Compound  Symmetry  Functional  Remark  net magnetic moment μ [μB per atom]
BiLa2Se  R-3m  r2SCAN+rVV10  -  0.00
Zn8CdCu15BiGe7S32  P-4  r2SCANh  -  0.00
AlNb3Hf2Si2As  Pnma  r2SCAN  -  0.00
CuLi2P  P6_3/mmc  HSE06  -  0.00
Cd2TeS  P3m1  r2SCANh  -  0.00
ThLa2Sr2BaTe6  P-4m2  r2SCAN+rVV10  -  0.00
SnGeO3  P-31c  r2SCAN  -  0.00
Pt2W2C  P6_3/mmc  r2SCAN  -  0.00
W11HfSc7SbO48  P1  r2SCAN  -  0.00
Cu3Ga7Al4(NH3)4Se18  C2  rev-vdW-DF2  -  0.00
Ti7Au2N6  P-3m1  PBEsol  -  0.00
Ni2Co  R-3m  r2SCAN  -  1.11
W23UN48  C222  r2SCANh  -  0.00
PaGe2  Fddd  r2SCAN  the magnetic order is undecided  0.11
BiGaB2O6  R-3c  r2SCAN  -  0.00
InPSe2S2  C2  HSE06+D3  -  0.00
Ti8AlMg30CuN32  P1  r2SCANh  -  0.00
Cd2Li5N3  R-3m  r2SCAN  -  0.00
Ir7W  Fm-3m  r2SCAN  -  0.00
TlAlCl6  P21212  r2SCAN+rVV10  -  0.00
Sn3CuNi2ZrSc2  Imm2  r2SCAN  -  0.00
Ta4HfSc3Ba8O24  Pm-3m  r2SCAN  -  0.00
Ti2PaLaN4  Pmmn  r2SCAN  -  0.00
Sr12Ge3SiO8  I23  r2SCAN  -  0.00